r2SCAN predicts that MgZnGe in #62 has a mass per unit volume of 5.10 g cm⁻³, a formation energy with respect to competing phases of 35 meV per atom, a cohesive energy of 2.50 eV atom⁻¹ and a N(E$_{F}$) of 0.19 per eV per atom.
r2SCAN gives Ni$_{5}$Pd in #65 a mass per unit volume of 9.77 g cm⁻³, a formation energy with respect to competing phases of 33 meV per atom, a cohesive energy of 4.53 eV atom⁻¹ and a N(E$_{F}$) of 1.23 per eV per atom.
r²SCAN+rVV10 gives SiPN$_{3}$ in #9 a mass per unit volume of 3.03 g cm⁻³, a formation energy with respect to competing phases of 6 meV per atom and a cohesive energy of 5.41 eV atom⁻¹.
r2SCAN gives Hf$_{15}$TcO$_{32}$ in #1 a mass per unit volume of 9.87 g cm⁻³, a formation energy with respect to competing phases of 17 meV per atom and a cohesive energy of 7.66 eV atom⁻¹.